DFT results

* low-density amorphous SiO2 network, one Ar atom, at rest in the lowest-energy site of one cell, centered 3.39 Å from the nearest atom of the pristine glass, shortest contact Ar–O 3.40 Å: r2SCAN+rVV10 (remark: the glass is a bond-switching model) highest harmonic frequency of the guest (host atoms fixed) 50 cm⁻¹, 2nd highest harmonic frequency of the guest (host atoms fixed) 20 cm⁻¹